Calculated properties

According to CCSD(T)//ωB97X-D3(BJ), gaseous Rh(CO)(NH3) (name: ammine(carbonyl)rhodium) (remark: not checked against measurements; a ground state's spin is unsure) has an IE_ad of 7.00 eV.